First-principles data

Y2WCrSi2C (Cm) by r2SCAN meta-GGA => logarithmic derivative of the magnetic moment with respect to volume 6.57, bulk modulus of elasticity 132 GPa
AgRuO4 (I41/a) by r2SCAN meta-GGA => logarithmic derivative of the magnetic moment with respect to volume 2.19, bulk modulus of elasticity 55.2 GPa
Ca6Ga2NF (Fm-3m) by r2SCAN meta-GGA => logarithmic derivative of the magnetic moment with respect to volume -0.16, bulk modulus of elasticity 46.3 GPa
Mo4MnSi3 (I4/mcm) by r2SCAN meta-GGA => logarithmic derivative of the magnetic moment with respect to volume 1.85, bulk modulus of elasticity 228 GPa
CaFe2AsN (Cmcm) by r2SCAN meta-GGA => logarithmic derivative of the magnetic moment with respect to volume 0.82, bulk modulus of elasticity 106 GPa
Zr6VTe2 (P-62m) by r2SCAN meta-GGA => logarithmic derivative of the magnetic moment with respect to volume 3.41, bulk modulus of elasticity 106 GPa
ScV2Ni9 (P4/mmm) by r2SCAN meta-GGA => logarithmic derivative of the magnetic moment with respect to volume 2.37, bulk modulus of elasticity 203 GPa
Sc2NbCo9 (R-3m) by r2SCAN meta-GGA => logarithmic derivative of the magnetic moment with respect to volume 1.20, bulk modulus of elasticity 165 GPa